Computed values

ωB97X-D3(BJ) predicts that the gas-phase protolysis of the tantalum complex Ta(N(CH₃)₂)5 by CH₃OH to give Ta(N(CH₃)₂)4(CH₃O) + HN(CH₃)₂ has a newly formed Ta–O bond distance in product 1 of 1.97 Å, a MBO of the newly formed Ta–O bond in product 1 of 0.95, a Hirshfeld charge q(Ta) in the first product of 0.75 e, a length of the newly formed H–N bond in the second product of 1.01 Å and a second-product Mayer bond order for the newly created H–N bond of 0.98.
ωB97X-D3(BJ) gives the reaction of Ta(CH₃O)₅ with SiH₄ to form Ta(CH₃O)₄(SiH₃) and CH₃OH in the gas phase a distance between the Ta and O atoms of the reacting bond in the first reactant of 1.92 Å, a Ta–O Mayer bond order in the first reactant (reacting bond) of 1.05, a q_Hirshfeld(Ta) in the first reactant of 0.87 e, a reacting H-Si bond distance in reactant 2 of 1.48 Å and a H–Si Mayer bond order in the second reactant (reacting bond) of 0.96.
B3LYP-D4/C-PCM predicts that TS3 (aqueous Ta–O cleavage by HF₂⁻, TaO(OH)₂-OTaO(OH)₂ cluster model of Ta₂O₅) (2 further explicit waters, etchant at 1 mol/L, a path on which the metal first binds the new group; at this point: Ta-O breaks) has a r(Ta–O_leaving) of 3.236 Å and an abs(ν_imag) of 75 cm^-1.